DFT results

LAK on r²SCAN geometries gives a Ga atom (bonded to 4 O; 3.50 Å from the defect) at an O vacancy holding one H (charge +1; as H on metal; the missing O was bonded to 3 Ga; nearest metals Ga at 1.7 Å, Ga at 2.5 Å, Ga at 2.6 Å, Ga at 3.6 Å and Ga at 3.6 Å) in amorphous Ga2O3 (remark: such values missed their lab check; a learned potential made the glass; includes a lasting rearrangement of the glass) a quadrupole coupling C_Q of ⁷¹Ga of -36.6 MHz.